Simulation summary

Within r2SCAN+rVV10, the reaction SiH2(g) + CH3* → CH2(SiH3)* (insertion in a surface bond) at a surface Si atom on 4H-SiC(11-20) slab with the remaining surface sites capped by H atoms (H on an adjacent C atom, 1.07 nm² surface cell) (remark: its k-points omit Γ, so the gap may be too wide) is found to have a theoretical band gap of the thin slab before the reaction step (surface states included) of 3.95 eV, a theoretical thin-slab band gap with surface states for the activated complex of 3.39 eV and a theoretical band gap of the thin slab with adsorbed products (surface states included) of 3.95 eV. Within HSE06-D3(BJ)//r2SCAN+rVV10, the reaction GeCl3* + H* → GeCl2* + HCl(g) (elimination from an adsorbed fragment; the group's Cl leaves with the other site's H) at two bonded surface atoms (Si-GeCl3 and Si-H) on otherwise passivated Si(110):H surface (lateral cell size 1.25 nm²) (remark: its k-points omit Γ, so the gap may be too wide) is found to have a theoretical band gap of the thin slab before the reaction step (surface states included) of 2.50 eV, a vacuum-referenced highest occupied level of the unreacted slab of -6.24 eV, a slab LUMO energy relative to vacuum before the reaction step of -3.74 eV, a theoretical thin-slab band gap with surface states for the product surface after any gaseous product has desorbed of 2.24 eV, a highest occupied level of the slab relative to the vacuum level after the reaction and removal of any gaseous product of -6.07 eV and a slab LUMO energy relative to vacuum after the reaction step (any gaseous product removed) of -3.83 eV. Within HSE06-D3(BJ)//r2SCAN+rVV10, the etch step (*CH2)2(*O)SiF + HF(g) + H2O(g) → (*CH2)2SiF2 + *OH + H2O(g) (HF breaking the Si-O back bond, with H2O as the proton's relay; CH2 in place of two of the site's O neighbours) on α-cristobalite SiO2(101) with 4.9 single silanols per nm² (1.63 nm² cell) is found to have a theoretical initial thin-slab band gap including surface states of 7.10 eV, a vacuum-aligned HOMO level of the starting slab of -8.38 eV, a lowest unoccupied level of the slab relative to the vacuum level before reaction of -1.28 eV, a theoretical E_LUMO − E_HOMO of the reacted thin slab (surface states counted, any gas product removed) of 7.22 eV, a highest occupied energy level of the slab relative to vacuum after the reaction step and removal of any gaseous product of -8.58 eV and a lowest unoccupied energy level of the slab relative to vacuum after the reaction step and removal of any gaseous product of -1.36 eV. The etch step (*Ge)2GeCl2 → the surface without it + GeCl2(g) (GeCl2 leaving; once the site has reacted with 1 HCl) on H/Ge(100)-(2×1) with H-Ge-Ge-H dimers (1.28 nm² slab model) was studied in HSE06-D3(BJ)//r2SCAN+rVV10 (remark: its k-points omit Γ, so the gap may be too wide; the saddle may be that of another motion), where its theoretical electronic band gap of the thin slab in the transition structure, with surface states included equals 0.74 eV. Within HSE06-D3(BJ)//r2SCAN+rVV10, the reaction N-H* + AlMeCl2 → N-AlCl2* + CH4 (first ligand exchange) on β-Si3N4(0001) with 6.0 NH2 and 6.0 NH per nm² (1.50 nm² cell) is found to have a theoretical band gap of the thin slab before the reaction step (surface states included) of 4.14 eV, a vacuum-referenced highest occupied level of the unreacted slab of -4.86 eV, a slab LUMO energy relative to vacuum before the reaction step of -0.72 eV, a theoretical thin-slab band gap with surface states for the activated complex of 4.50 eV, a theoretical thin-slab band gap with surface states for the product surface after any gaseous product has desorbed of 4.05 eV and a highest occupied level of the slab relative to the vacuum level after the reaction and removal of any gaseous product of -5.41 eV.